DFT results

Formula; Case; Theory; Remark; ΔE at s = 5.06 Å [meV per 5-atom cell]
an α-In2Se3-type monolayer of AlInSe2Te (Se-Al-Te-In-Se from the bottom); the polar form is the one with its fourfold metal below, uniform polarization reversal at fixed lattice, starting with the fourfold metal below and sixfold above, s is the path length over all atoms; r²SCAN+rVV10; not checked against measurements; -17.9